DFT results

We ran RPBE on rescaled r2SCAN geometries on the W_Al + N_i defect complex in aluminium (Al) (Fm-3m) (supercell size: 108 sites) (remark: not checked against measurements; the interaction reaches far, so further shells and periodic images may matter; may not be converged with the k-mesh) and found that its binding energy (of the most stable configuration found, positive if they attract) is 0.097 eV. We ran r²SCAN on an O atom (bonded to 4 In; 2.39 Å from the defect) at an O vacancy holding two H (charge +2; as one H on metal and a hydroxyl; the missing O was bonded to 4 In; nearest metals In at 1.9 Å, In at 2.0 Å, In at 2.4 Å, In at 2.6 Å and In at 3.3 Å) in amorphous In-Zn oxide (In:Zn = 2:1) (remark: not checked against measurements; a learned potential made the glass; includes a lasting rearrangement of the glass; without the cell's charged background, about 0.2 eV higher per unit of positive charge; with the core hole its sign may differ) and found that its initial-state O 1s binding-energy shift (relative to its element's mean in the defect-free film) is 0.47 eV and its initial-state O 1s binding-energy shift (relative to the same atom without the defect) is 0.49 eV. When the band of the Si-O stretch of O bonded to two Hf and Si (one mode per cell) at the reacting site after the step O-H* + SiMe3(NMe2) → O-SiMe3* + HNMe2 on hydroxylated (-111) surface of monoclinic HfO<sub>2</sub> with 2.3 terminal OH/nm² and 2.3 bridging OH/nm² (in-plane cell area of 1.3 nm²) is calculated with GGA-PBEsol (remark: the product may have lower forms), the mean length of the stretching bonds is 1.674 Å. When the reaction HBr(g) → Br(surface) + 1/2 H2(g) on bare Mo(100) following bromine adsorption, 2.5 × 10¹⁴ cm⁻² Br added (surface area of 0.79 nm² per cell) is calculated with rev-vdW-DF2//r2SCAN+rVV10 (remark: r2SCAN+rVV10 missed its lab check; r2SCAN+rVV10's magnetism here may be an artefact), the mean reaction energy (from zero up to this coverage) is -2.60 eV. When the Mn_Co + H_i defect complex in cobalt metal (Co) (Fm-3m) (108-site cell, d<sub>pair</sub> = 3.95 Å, 1 host neighbor in common, CN(H–Co) = 6) is calculated with r²SCAN, the change in the relaxation volume on pairing is 0.0 Å³, the largest displacement of a host atom is 0.05 Å, the Bader charge of Mn is 0.49 e, the shortest Mn-Co distance is 2.50 Å, the displacement of Mn off the lattice site is 0.01 Å and the Bader charge of H is -0.33 e. We ran HSE on the Hf<sub>Al</sub> defect in wurtzite aluminium nitride (net magnetization 1 μB (q = 0), 2 μB (q = -1)) (remark: the spin is unsure; such values missed their lab check) and found that its relaxation energy (charge 0, from the geometry of charge -1) is 0.93 eV, its Huang Rhys factor (charge 0, from the geometry of charge -1) is 23, its effective phonon energy (charge 0, along the 0/-1 configuration coordinate) is 35 meV, its relaxation energy (charge -1, from the geometry of charge 0) is 0.79 eV, its Huang Rhys factor (charge -1, from the geometry of charge 0) is 19 and its effective phonon energy (charge -1, along the 0/-1 configuration coordinate) is 35 meV. When magnesium at the coherent interface between copper (111) and bilayer hexagonal BN (0.66 nm² of interface per solute atom, surface cell ratio 1:1, relative rotation 0°, residual BN strain 0.7% / 0.7%) is calculated with r2SCAN+rVV10 (remark: not checked against measurements; an idealized interface, with no sites tried inside the BN), the segregation energy from a substitutional site in bulk Cu (negative if bound) (most stable site) is -0.53 eV. When a V<sub>Ga</sub>-O<sub>As</sub> pair in zincblende gallium monoarsenide (F-43m) (net magnetization 1 μB (q = -1), 0 μB (q = -2)) is calculated with HSE (remark: such barriers missed their lab check, and real ones can be far lower), the classical capture barrier from the configuration-coordinate curves (electron capture at charge -1) is 0.30 eV, the Marcus capture barrier (electron capture at charge -1) is 0.60 eV and the Marcus capture barrier (hole capture at charge -2) is 0.13 eV. We ran HSE on a N<sub>O</sub>-Hf<sub>Al</sub> pair in θ-aluminum(III) oxide (C2/m) (charge -1, spin 1/2, on the Al site with 6 O at a mean 1.93 Å and the O site with 4 Al at a mean 1.93 Å, about Cs symmetry, nucleus: O with 3 Al at 1.77 to 1.86 Å, 3.4 Å from the atom with the most spin) and found that its isotropic ¹⁷O hyperfine coupling a is -35.3 MHz, its axial ¹⁷O hyperfine coupling b (A∥ = a + 2b) is -3.44 MHz, its quadrupole coupling eQVzz/h of ¹⁷O is 3.04 MHz, its field-gradient asymmetry η is 0.09, its net spin on the atom (in its Voronoi cell) is 0.050 electrons and its net s spin on the atom (in its PAW sphere) is 0.004 electrons. We ran HSE06 on r2SCAN geometries on a Ga atom (bonded to 4 O at 1.82 to 1.90 Å) (the higher in coupling of 2 such) in Ga-Zn-O in the amorphous phase (Ga:Zn at. ratio 1:1) (quenched structure 7, no defects) (remark: such values missed their lab check; a learned potential made the glass) and found that its quadrupole coupling C_Q of ⁷¹Ga is 24.0 MHz. When magnesium in place of an titanium atom in amorphous Ru<sub>50</sub>Ti<sub>50</sub> (mean of the per-site values) is calculated with r²SCAN (remark: a learned potential made the glass), the Bader charge of Mg is 1.55 e, the Bader volume of Mg is 5.1 Å³, the magnetic moment of Mg is 0 μB and the distance from Mg to its nearest atom is 2.57 Å. When [Zn(NH<sub>2</sub>OH)<sub>2</sub>(H<sub>2</sub>O)<sub>4</sub>]²⁺(aq) + NH<sub>2</sub>OH(aq) ⇌ [Zn(NH<sub>2</sub>OH)<sub>3</sub>(H<sub>2</sub>O)<sub>3</sub>]²⁺(aq) + H<sub>2</sub>O (ligand, in any protonation state: hydroxylamine) is calculated with r2SCAN-D4/SMD//B3LYP-D4 with 12 explicit outer waters (remark: the same calculation in ωB97M-V/SMD missed its lab check; the method's mean absolute error on like measurements is 2.9 log units; a structure keeps a stray imaginary mode), the log10 of the binding constant at 25 °C is 1.2.